First-principles data

When orthorhombic Li2O3Zr(1 0 0) surface (Cmmm, No. 65) (6.3 Å thick layer) is calculated with DFT-PBEsol, the surface energy γ is 1.1 J/m^2.